Simulation summary

According to r2SCAN+rVV10 shifted to the HSE06 gap, Pb3BaCl8 (space group I4/mmm, #139) has a direct optical absorption onset E_onset at 1 μm⁻¹ of 5.00 eV, a theoretical absorption onset relative to the band gap of 0.71 eV, a direct optical absorption onset E_onset at 10 μm⁻¹ of 5.28 eV, a direct optical absorption coefficient α at λ = 589 nm of 0.00 per μm and an ideal solar cell efficiency for a 0.5 μm thick absorber with direct absorption only of 0.0 %.

According to r2SCAN, PdBaH4 (space group Cmcm, #63) has a ρ × λ (worst axis) of 48.2 ×10⁻¹⁶ Ω m².